ordered Si₀.₅Sn₀.₅ [P3̄m1, No. 164]
functional: DFT-PBEsol
remark: without LO-TO splitting
highest zone-center phonon: 452 cm-1

V₆SnPb [Pm3̄, No. 200]
functional: SevenNet-0 (machine-learned potential)
remark: without LO-TO splitting
highest zone-center phonon: 215 cm-1

VPt2Ge [I4/mmm]
functional: PET-OMat-S (machine-learned potential)
remark: not the ground state; without LO-TO splitting
highest zone-center phonon: 220 cm-1

BaZnIn₆ [P4/mmm, No. 123]
functional: DFT-PBEsol
remark: without LO-TO splitting
highest zone-center phonon: 175 cm-1

Mg₂Cd₃SeTe₄ [Cm, No. 8]
functional: PET-MAD-S 1.6 (machine-learned potential)
remark: without LO-TO splitting
highest zone-center phonon: 275 cm-1

Pb₃Be₂S₅ [C2/m, No. 12]
functional: SevenNet-l3i5 (machine-learned potential)
remark: without LO-TO splitting
highest zone-center phonon: 608 cm-1

VFeCoAu [Pmmm, No. 47]
functional: DFT (r2SCAN)
remark: doubtful; without LO-TO splitting
highest zone-center phonon: 256 cm-1

GaBN2 [P-6m2]
functional: rev-vdW-DF2
remark: without LO-TO splitting
highest zone-center phonon: 1035 cm-1